Calculated properties

Within SevenNet-0 (machine-learned potential), orthorhombic VW₃ (Immm) is found to have a lowest optical phonon at the zone centre (negative if imaginary) of 83.59 cm⁻¹.